gas-phase dissociative electron attachment e⁻ + GeH2Me → GeHMe + H⁻ by CCSD(T)//ωB97X-D3(BJ) (remark: not checked against measurements) -> thermodynamic threshold energy at 0 K 1.66 eV
O atom elimination from TaO₂Cl upon gas-phase electron capture to leave the TaOCl⁻ anion by ωB97M-V//ωB97X-D3(BJ) (remark: not checked against measurements) -> thermodynamic threshold energy at 0 K 4.96 eV
gas-phase dissociative electron attachment e⁻ + EtCpH → EtCp⁻ + H, parent molecule: 1-ethylcyclopentadiene by CCSD(T)//ωB97X-D3(BJ) (remark: not checked against measurements) -> thermodynamic threshold energy at 0 K 1.74 eV
gas-phase dissociative electron attachment e⁻ + AlH(SMe) → Al(SMe)⁻ + H by r²SCAN-D4//ωB97X-D3(BJ) (remark: not checked against measurements) -> thermodynamic threshold energy at 0 K 1.48 eV
gas-phase dissociative ionization e⁻ + MgCp(SMe) → MgCp⁺ + SMe + 2 e⁻ by r²SCAN-D4//ωB97X-D3(BJ) (remark: not checked against measurements) -> thermodynamic threshold energy at 0 K 9.74 eV
gas-phase ion-pair formation e⁻ + SiMe2(NMe2)2 → SiMe(NMe2)2⁺ + CH3⁻ + e⁻ by PBE0-D3(BJ)//ωB97X-D3(BJ) (remark: not checked against measurements) -> thermodynamic threshold energy at 0 K 9.04 eV
gas-phase EI fragmentation pathway BOBr + e⁻ → BO + Br⁺ + 2e⁻ by r²SCAN-D4//ωB97X-D3(BJ) (remark: not checked against measurements) -> thermodynamic threshold energy at 0 K 16.15 eV
gas-phase dissociative electron attachment e⁻ + tmeda → (CH3)2NCH2CH2N(CH2)CH3 + H⁻, parent molecule: tetramethylethylenediamine by PBE0-D3(BJ)//ωB97X-D3(BJ) (remark: not checked against measurements) -> thermodynamic threshold energy at 0 K 3.12 eV